Calculations on a S interstitial defect in orthorhombic TiSi2 in Cmcm (another low-energy configuration, S with 2 Si and 3 Ti neighbors and 1.13 Å from the closest Si site of the perfect crystal, host Si pushed off-site) with r2SCAN+rVV10 on rescaled r2SCAN geometries (remark: not checked against measurements) yield a ZPE-uncorrected site energy measured from the r2SCAN-preferred sulfur site (coordination of 3 Si and 2 Ti) of 0.04 eV.
With r2SCAN+rVV10 on rescaled r2SCAN geometries, we obtain for a Cl interstitial defect in tetragonal NbAl3 in I4/mmm (another low-energy site, Cl with 3 Al and 2 Nb neighbors, 1.35 Å from the nearest ideal Al lattice position) (remark: not checked against measurements) a ZPE-uncorrected site energy measured from the r2SCAN-preferred chlorine site (coordination of 5 Al and 1 Nb) of 0.06 eV.
With r2SCAN+rVV10 on rescaled r2SCAN geometries, we obtain for interstitial P in MoSi2 in I4/mmm (another low site, P next to 4 Si and 3 Mo, host Si displaced off the lattice sites, 0.73 Å from the nearest ideal Si site) (remark: not checked against measurements) a ZPE-uncorrected site energy measured from the r2SCAN-preferred phosphorus site (coordination of 4 Si and 4 Mo) of 0.04 eV.
Calculations on interstitial C in MoP in P-6m2 (another low site, C next to 1 P and 3 Mo, host P displaced off the lattice sites, 0.95 Å from the nearest ideal P site) with r2SCAN (remark: not checked against measurements) yield a ZPE-uncorrected site energy measured from the r2SCAN-preferred carbon site (coordination of 3 Mo and 6 P) of 0.02 eV.